## AgSnBi (F-43m), Ca substituting for Ag, 1 in 8
hybrid DFT (HSE06) results
density of states within about 0.4 eV of the Fermi level: 0.276 states/eV per atom

## La$_2$Ir$_4$ZnGe$_3$ (P$\bar{4}$m2), neutral interstitial hydrogen, 30 atoms/cell
HISS results
density of states within about 0.4 eV of the Fermi level: 0.399 states/eV per atom